DFT-r2SCAN gives an O atom (bonded to 4 In; 3.99 Å from the defect) at interstitial H (charge -1; as H on metal; nearest metals In at 2.0 Å, In at 2.0 Å, Ga at 3.0 Å, Ga at 3.2 Å and In at 3.5 Å) in amorphous In-Ga oxide (In:Ga = 2:1) (remark: not checked against measurements; a learned potential made the glass; usually not the lowest form at this charge; includes a lasting rearrangement of the glass; without the cell's charged background, about 0.2 eV higher per unit of positive charge; with the core hole its sign may differ) an initial-state O 1s binding-energy shift (relative to its element's mean in the defect-free film) of -0.29 eV and an initial-state O 1s binding-energy shift (relative to the same atom without the defect) of 0.01 eV.

DFT-r2SCAN gives an O atom (bonded to 3 In and 1 Zn; 3.83 Å from the defect) at interstitial H (charge +1; as a hydroxyl; nearest metals Zn at 2.3 Å, Zn at 2.4 Å, In at 2.6 Å, In at 2.8 Å and In at 2.9 Å) in amorphous In-Zn oxide (In:Zn = 1:3) (remark: not checked against measurements; a learned potential made the glass; without the cell's charged background, about 0.2 eV higher per unit of positive charge; with the core hole its sign may differ) an initial-state O 1s binding-energy shift (relative to its element's mean in the defect-free film) of 0.19 eV and an initial-state O 1s binding-energy shift (relative to the same atom without the defect) of 0.11 eV.

DFT-r2SCAN gives an O atom (bonded to 4 Zn; 3.18 Å from the defect) at interstitial H (charge -1; as H on metal; nearest metals Zn at 1.8 Å, Zn at 1.8 Å, Zn at 2.6 Å, Zn at 2.8 Å and Zn at 2.8 Å) in a-Ga-Zn-O (cation ratio Ga:Zn = 1:5) (remark: not checked against measurements; a learned potential made the glass; usually not the lowest form at this charge; without the cell's charged background, about 0.2 eV higher per unit of positive charge; with the core hole its sign may differ) an initial-state O 1s binding-energy shift (relative to its element's mean in the defect-free film) of 0.21 eV and an initial-state O 1s binding-energy shift (relative to the same atom without the defect) of -0.09 eV.

DFT-r2SCAN predicts that an O atom (bonded to 1 In and 3 Zn; 3.45 Å from the defect) at interstitial H (charge +1; as a hydroxyl; nearest metals Zn at 2.3 Å, Zn at 2.4 Å, Zn at 2.6 Å, Zn at 2.6 Å and Zn at 2.6 Å) in a-In-Zn-O (cation ratio In:Zn = 1:2) (remark: not checked against measurements; a learned potential made the glass; without the cell's charged background, about 0.2 eV higher per unit of positive charge; with the core hole its sign may differ) has an initial-state O 1s binding-energy shift (relative to its element's mean in the defect-free film) of 0.31 eV and an initial-state O 1s binding-energy shift (relative to the same atom without the defect) of 0.12 eV.

DFT-r2SCAN predicts that an O atom (bonded to 1 Ga and 3 Zn; 3.61 Å from the defect) at interstitial H (charge +1; as a hydroxyl; nearest metals Zn at 2.4 Å, Zn at 2.5 Å, Ga at 2.6 Å, Zn at 2.7 Å and Ga at 3.4 Å) in a-Ga-Zn-O (cation ratio Ga:Zn = 1:2) (remark: not checked against measurements; a learned potential made the glass; includes a lasting rearrangement of the glass; without the cell's charged background, about 0.2 eV higher per unit of positive charge; with the core hole its sign may differ) has an initial-state O 1s binding-energy shift (relative to its element's mean in the defect-free film) of 0.41 eV and an initial-state O 1s binding-energy shift (relative to the same atom without the defect) of 0.16 eV.

DFT-r2SCAN predicts that an O atom (bonded to 2 Ga and 1 Zn; 3.84 Å from the defect) at an O vacancy with one H 3.5 Å away (charge -1; as H on metal; the missing O was bonded to 3 In and 1 Ga; the metals nearest to the vacant site are In at 1.6 Å, In at 1.8 Å, In at 2.2 Å, Zn at 3.5 Å and Ga at 3.6 Å) in non-crystalline InGaZnO4 (remark: not checked against measurements; a learned potential made the glass; metals trap two of the electrons, and in HSE06 such forms are almost never as stable as charge +1; without the cell's charged background, about 0.2 eV higher per unit of positive charge; with the core hole its sign may differ) has an initial-state O 1s binding-energy shift (relative to its element's mean in the defect-free film) of 0.47 eV and an initial-state O 1s binding-energy shift (relative to the same atom without the defect) of 0.04 eV.

DFT-r2SCAN predicts that an O atom (bonded to 2 In and 1 Ga; to 3 In and 1 Ga without the defect; 2.85 Å from the defect) at an O vacancy (charge +2; the missing O was bonded to 1 In, 1 Ga and 1 Zn; nearest metals In at 2.2 Å, Ga at 2.5 Å, Zn at 2.7 Å, Zn at 2.7 Å and In at 3.5 Å) in amorphous indium gallium zinc oxide with an atomic ratio of In:Ga:Zn = 3:2:1 (remark: not checked against measurements; a learned potential made the glass; without the cell's charged background, about 0.2 eV higher per unit of positive charge; with the core hole its sign may differ) has an initial-state O 1s binding-energy shift (relative to its element's mean in the defect-free film) of 0.37 eV and an initial-state O 1s binding-energy shift (relative to the same atom without the defect) of 0.33 eV.

DFT-r2SCAN predicts that an O atom (bonded to 1 In, 1 Ga and 1 Zn; 3.69 Å from the defect) at an O vacancy (charge 0; the missing O was bonded to 1 In, 1 Ga and 1 Zn; nearest metals Ga at 1.5 Å, In at 1.8 Å, Zn at 2.5 Å, Ga at 3.3 Å and Ga at 3.5 Å) in amorphous indium gallium zinc oxide with an atomic ratio of In:Ga:Zn = 1:4:1 (remark: not checked against measurements; a learned potential made the glass; with the core hole its sign may differ) has an initial-state O 1s binding-energy shift (relative to its element's mean in the defect-free film) of -0.30 eV and an initial-state O 1s binding-energy shift (relative to the same atom without the defect) of 0.01 eV.

DFT-r2SCAN predicts that an O atom (bonded to 4 In; 2.69 Å from the defect) at an O vacancy (charge +2; the missing O was bonded to 4 In; nearest metals In at 2.4 Å, In at 2.4 Å, In at 2.5 Å, In at 2.6 Å and Zn at 3.7 Å) in a-In-Zn-O (cation ratio In:Zn = 5:1) (remark: not checked against measurements; a learned potential made the glass; without the cell's charged background, about 0.2 eV higher per unit of positive charge; with the core hole its sign may differ) has an initial-state O 1s binding-energy shift (relative to its element's mean in the defect-free film) of 0.52 eV and an initial-state O 1s binding-energy shift (relative to the same atom without the defect) of 0.34 eV.

DFT-r2SCAN gives an O atom (bonded to 3 Ga; 3.62 Å from the defect) at an O vacancy with one H 3.0 Å away (charge -1; as H on metal; the missing O was bonded to 2 Ga and 2 Zn; the metals nearest to the vacant site are Ga at 1.1 Å, Ga at 1.7 Å, Zn at 2.5 Å, Ga at 3.2 Å and Zn at 3.4 Å) in amorphous Ga-Zn oxide (Ga:Zn = 2:1) (remark: not checked against measurements; a learned potential made the glass; metals trap two of the electrons; includes a lasting rearrangement of the glass; without the cell's charged background, about 0.2 eV higher per unit of positive charge; with the core hole its sign may differ) an initial-state O 1s binding-energy shift (relative to its element's mean in the defect-free film) of 0.34 eV and an initial-state O 1s binding-energy shift (relative to the same atom without the defect) of -0.07 eV.

DFT-r2SCAN gives an O atom (bonded to 3 Ga; 3.74 Å from the defect) at an O vacancy (charge +2; the missing O was bonded to 3 Ga; nearest metals Ga at 1.9 Å, Ga at 2.2 Å, Ga at 2.3 Å, Ga at 3.0 Å and Ga at 3.5 Å) in a-Ga-Zn-O (cation ratio Ga:Zn = 5:1) (remark: not checked against measurements; a learned potential made the glass; without the cell's charged background, about 0.2 eV higher per unit of positive charge; with the core hole its sign may differ) an initial-state O 1s binding-energy shift (relative to its element's mean in the defect-free film) of -0.11 eV and an initial-state O 1s binding-energy shift (relative to the same atom without the defect) of 0.13 eV.

DFT-r2SCAN predicts that an O atom (bonded to 2 In, 1 Ga and 1 Zn; 2.79 Å from the defect) at an O vacancy holding one H (charge -1; as H on metal; the missing O was bonded to 2 In and 1 Ga; nearest metals Zn at 1.6 Å, Ga at 1.7 Å, In at 2.3 Å, In at 2.5 Å and In at 3.7 Å) in amorphous indium gallium zinc oxide with an atomic ratio of In:Ga:Zn = 1:2:1 (remark: not checked against measurements; a learned potential made the glass; metals trap two of the electrons, and in HSE06 such forms are almost never as stable as charge +1; without the cell's charged background, about 0.2 eV higher per unit of positive charge; with the core hole its sign may differ) has an initial-state O 1s binding-energy shift (relative to its element's mean in the defect-free film) of -0.49 eV and an initial-state O 1s binding-energy shift (relative to the same atom without the defect) of -0.04 eV.

DFT-r2SCAN predicts that an O atom (bonded to 2 Ga and 2 Zn; 3.73 Å from the defect) at interstitial H (charge -1; as H on metal; nearest metals Zn at 1.7 Å, Ga at 1.8 Å, Zn at 2.6 Å, Ga at 2.7 Å and Zn at 2.7 Å) in a-Ga-Zn-O (cation ratio Ga:Zn = 1:1) (remark: not checked against measurements; a learned potential made the glass; usually not the lowest form at this charge; without the cell's charged background, about 0.2 eV higher per unit of positive charge; with the core hole its sign may differ) has an initial-state O 1s binding-energy shift (relative to its element's mean in the defect-free film) of 0.68 eV and an initial-state O 1s binding-energy shift (relative to the same atom without the defect) of -0.37 eV.

DFT-r2SCAN gives an O atom (neighbours Ga at 1.87 Å (which has 4 O), Ga at 2.02 Å (3 O), In at 2.10 Å (5 O), In at 2.34 Å (6 O); 2.65 Å from the defect) at an O vacancy holding two H (charge 0; as two H on metals; the missing O was bonded to 2 Ga; nearest metals Ga at 1.7 Å, Ga at 1.9 Å, Ga at 2.6 Å, In at 3.4 Å and In at 3.5 Å) in a-In-Ga-O (cation ratio In:Ga = 1:2) (remark: not checked against measurements; a learned potential made the glass; includes a lasting rearrangement of the glass; with the core hole its sign may differ) an initial-state O 1s binding-energy shift (relative to its element's mean in the defect-free film) of 0.75 eV and an initial-state O 1s binding-energy shift (relative to the same atom without the defect) of 0.72 eV.

DFT-r2SCAN predicts that an O atom (bonded to 3 Ga; 2.48 Å from the defect) at an O vacancy (charge 0; the missing O was bonded to 2 In and 1 Ga; nearest metals Ga at 1.5 Å, In at 2.4 Å, In at 2.5 Å, Zn at 2.9 Å and Ga at 2.9 Å) in amorphous In-Ga-Zn oxide (In:Ga:Zn = 2:3:1) (remark: not checked against measurements; a learned potential made the glass; with the core hole its sign may differ) has an initial-state O 1s binding-energy shift (relative to its element's mean in the defect-free film) of 0.67 eV and an initial-state O 1s binding-energy shift (relative to the same atom without the defect) of 0.12 eV.

DFT-r2SCAN gives an O atom (bonded to 4 In; 2.29 Å from the defect) at an O vacancy holding two H (charge +2; as one H on metal and a hydroxyl; the missing O was bonded to 3 In and 1 Ga; nearest metals In at 2.1 Å, Ga at 2.2 Å, In at 2.2 Å, In at 2.5 Å and In at 3.4 Å) in amorphous In-Ga oxide (In:Ga = 3:1) (remark: not checked against measurements; a learned potential made the glass; without the cell's charged background, about 0.2 eV higher per unit of positive charge; with the core hole its sign may differ) an initial-state O 1s binding-energy shift (relative to its element's mean in the defect-free film) of 0.34 eV and an initial-state O 1s binding-energy shift (relative to the same atom without the defect) of 0.21 eV.

DFT-r2SCAN predicts that an O atom (bonded to 4 Zn; 2.43 Å from the defect) at an O vacancy holding two H (charge 0; as two H on metals; the missing O was bonded to 2 In and 2 Zn; nearest metals In at 2.2 Å, In at 2.2 Å, Zn at 2.4 Å, Zn at 3.1 Å and Zn at 3.1 Å) in amorphous In-Ga-Zn oxide (In:Ga:Zn = 2:1:3) (remark: not checked against measurements; a learned potential made the glass; with the core hole its sign may differ) has an initial-state O 1s binding-energy shift (relative to its element's mean in the defect-free film) of 0.23 eV and an initial-state O 1s binding-energy shift (relative to the same atom without the defect) of -0.23 eV.

DFT-r2SCAN gives an O atom (bonded to 2 In and 2 Zn; 3.98 Å from the defect) at an O vacancy holding one H (charge +1; as H on metal; the missing O was bonded to 2 In and 1 Ga; nearest metals In at 2.0 Å, Ga at 2.0 Å, In at 2.1 Å, Ga at 3.2 Å and Zn at 3.6 Å) in amorphous indium gallium zinc oxide with an atomic ratio of In:Ga:Zn = 2:1:2 (remark: not checked against measurements; a learned potential made the glass; includes a lasting rearrangement of the glass; without the cell's charged background, about 0.2 eV higher per unit of positive charge; with the core hole its sign may differ) an initial-state O 1s binding-energy shift (relative to its element's mean in the defect-free film) of -0.19 eV and an initial-state O 1s binding-energy shift (relative to the same atom without the defect) of 0.20 eV.

DFT-r2SCAN gives an O atom (bonded to 1 In and 2 Ga; 2.88 Å from the defect) at an O vacancy holding one H (charge +1; as H on metal; the missing O was bonded to 3 Ga; nearest metals Ga at 1.9 Å, Ga at 2.1 Å, Ga at 2.4 Å, Ga at 3.4 Å and Ga at 3.6 Å) in a-In-Ga-O (cation ratio In:Ga = 1:5) (remark: not checked against measurements; a learned potential made the glass; includes a lasting rearrangement of the glass; without the cell's charged background, about 0.2 eV higher per unit of positive charge; with the core hole its sign may differ) an initial-state O 1s binding-energy shift (relative to its element's mean in the defect-free film) of 0.14 eV and an initial-state O 1s binding-energy shift (relative to the same atom without the defect) of 0.22 eV.

DFT-r2SCAN gives an O atom (bonded to 1 In and 2 Ga; to 2 In and 2 Ga without the defect; 2.60 Å from the defect) at an O vacancy (charge +2; the missing O was bonded to 3 In and 1 Ga; nearest metals In at 2.1 Å, Ga at 2.2 Å, In at 2.3 Å, In at 2.6 Å and Ga at 3.4 Å) in a-In-Ga-O (cation ratio In:Ga = 1:1) (remark: not checked against measurements; a learned potential made the glass; without the cell's charged background, about 0.2 eV higher per unit of positive charge; with the core hole its sign may differ) an initial-state O 1s binding-energy shift (relative to its element's mean in the defect-free film) of 0.67 eV and an initial-state O 1s binding-energy shift (relative to the same atom without the defect) of 0.49 eV.

DFT-r2SCAN gives an O atom (bonded to 1 In, 1 Ga and 2 Zn; 2.39 Å from the defect) at an O vacancy with one H 2.4 Å away (charge -1; as H on metal; the missing O was bonded to 2 In, 1 Ga and 1 Zn; the metals nearest to the vacant site are In at 1.7 Å, Ga at 1.9 Å, Zn at 2.3 Å, In at 2.6 Å and Zn at 3.4 Å) in amorphous indium gallium zinc oxide with an atomic ratio of In:Ga:Zn = 1:3:6 (remark: not checked against measurements; a learned potential made the glass; it may ionize in a larger cell; metals trap two of the electrons, and in HSE06 such forms are almost never as stable as charge +1; without the cell's charged background, about 0.2 eV higher per unit of positive charge; with the core hole its sign may differ) an initial-state O 1s binding-energy shift (relative to its element's mean in the defect-free film) of -0.23 eV and an initial-state O 1s binding-energy shift (relative to the same atom without the defect) of 0.33 eV.

DFT-r2SCAN predicts that an O atom (bonded to 1 In and 2 Ga; to 2 In and 2 Ga without the defect; 2.29 Å from the defect) at interstitial H (charge -1; as a hydroxyl; nearest metals In at 2.4 Å, Ga at 2.5 Å, In at 2.8 Å, In at 2.8 Å and In at 3.2 Å) in amorphous indium gallium zinc oxide with an atomic ratio of In:Ga:Zn = 2:1:1 (remark: not checked against measurements; a learned potential made the glass; it may ionize in a larger cell; metals trap two of the electrons, and in HSE06 such forms are almost never as stable as charge +1; includes a lasting rearrangement of the glass; without the cell's charged background, about 0.2 eV higher per unit of positive charge; with the core hole its sign may differ) has an initial-state O 1s binding-energy shift (relative to its element's mean in the defect-free film) of -0.01 eV and an initial-state O 1s binding-energy shift (relative to the same atom without the defect) of -0.43 eV.

DFT-r2SCAN gives an O atom (bonded to 3 In; 3.11 Å from the defect) at interstitial H (charge -1; as H on metal; nearest metals Zn at 1.6 Å, In at 2.3 Å, In at 2.6 Å, Zn at 3.7 Å and Ga at 3.7 Å) in amorphous indium gallium zinc oxide with an atomic ratio of In:Ga:Zn = 3:1:1 (remark: not checked against measurements; a learned potential made the glass; usually not the lowest form at this charge; includes a lasting rearrangement of the glass; without the cell's charged background, about 0.2 eV higher per unit of positive charge; with the core hole its sign may differ) an initial-state O 1s binding-energy shift (relative to its element's mean in the defect-free film) of -0.53 eV and an initial-state O 1s binding-energy shift (relative to the same atom without the defect) of 0.03 eV.

DFT-r2SCAN gives an O atom (bonded to 3 In and 1 Zn; 3.10 Å from the defect) at an O vacancy (charge 0; the missing O was bonded to 2 In, 1 Ga and 1 Zn; nearest metals Ga at 1.6 Å, In at 1.9 Å, Zn at 2.3 Å, In at 2.7 Å and Ga at 3.0 Å) in amorphous indium gallium zinc oxide with an atomic ratio of In:Ga:Zn = 1:1:2 (remark: not checked against measurements; a learned potential made the glass; includes a lasting rearrangement of the glass; with the core hole its sign may differ) an initial-state O 1s binding-energy shift (relative to its element's mean in the defect-free film) of -0.20 eV and an initial-state O 1s binding-energy shift (relative to the same atom without the defect) of 0.03 eV.